{"compound": "Cr2CoNi", "space_group": "Pmmm", "method": "r2SCAN meta-GGA", "ΔEf [eV per atom]": 0.13}
{"compound": "Gd3BiO4I4", "space_group": "Amm2", "system": "155Gd Mössbauer spectrum", "method": "r²SCAN+rVV10", "mean IS (vs. SmPd3 source) [mm/s]": 0.53}